r2SCAN+rVV10 predicts that Ga$_5$BiP$_4$ (space group Pm, #6) has a formation energy from the elements of -0.37 eV atom⁻¹.
r2SCAN+rVV10 gives HfTiSe$_3$ (space group P2$_1$/m, #11) a formation energy from the elements of -1.43 eV atom⁻¹.